| crystal | symmetry | system | functional | remark | formation energy per atom [eV per atom] |
|---|---|---|---|---|---|
| Tl3TeO3F3 | R3 | - | SevenNet-0 (machine-learned potential) | doubtful: it relaxed to a cell whose proportions differ from the given one's by over 8% | -1.41 |
| MnCu$_{2}$ intermetallic | P2$_{1}$/m, #11 | - | r²SCAN | doubtful: it includes the strain energy of another functional's geometry | -0.03 |
| Hf$_{2}$NbMo$_{3}$ intermetallic | R$\bar{3}$m, #166 | - | GGA-PBEsol | - | -0.14 |
| Cu$_{3}$Ge (copper germanide) | I4/mmm, #139 | - | r²SCAN | - | 0.03 |
| MgZrPdCd intermetallic | F$\bar{4}$3m, #216 | - | MS-B86bl | - | -0.44 |
| CsHgInCl$_{6}$ (cesium mercury indium chloride) | P312, #149 | - | PET-OMat-S (machine-learned potential) | - | -1.35 |
| PbSn$_{2}$ZnS$_{4}$ (lead tin zinc sulfide) | P2/m, #10 | - | r²SCAN | - | -0.45 |
| Ba$_{2}$SbBr | R$\bar{3}$m, #166 | - | PBEsol+D3(BJ) | - | -1.79 |
| IrCo$_{2}$Cu$_{2}$Al$_{5}$ intermetallic | C2/m, #12 | - | r²SCAN | - | -0.41 |
| Hf$_{2}$Pt$_{2}$S$_{3}$Se$_{5}$ | P3m1, #156 | - | PET-MAD-S 1.6+D3(BJ) (machine-learned potential) | - | -1.09 |
| Ba2SrCdTe4 | Imma | Imma order with 46% unlike pairs | r²SCAN | - | -1.60 |
| In2Al2NAs3 | P-4m2 | - | SevenNet-l3i5 (machine-learned potential) | - | -0.21 |